DFT results

compound, system, theory, Ag 5s contribution to the orbital from which the electron is removed in vertical ionisation [%], P 3p contribution to the orbital from which the electron is removed in vertical ionisation [%], P 3s contribution to the orbital from which the electron is removed in vertical ionisation [%], residual weight of the vertically ionized orbital after projecting out the occupied free-atom shells [%], r_rms of the orbital vacated on vertical ionisation [Å]
gaseous Ag(PMe3), name: (trimethylphosphine)silver, ωB97M-V//ωB97X-D3(BJ), 76, 7, 6, 7, 2.2